Calculations on substitutional iron on the cobalt site in tetragonal CoNiSi4 in P4/mmm (1 in every 4 substituted) with GGA-PBE yield an a of 3.807 Å, a unit-cell parameter c of 5.382 Å, a mean dopant-site bond length (CN = 8) of 2.309 Å and a volumetric strain based on volume per atom of 0.109 %.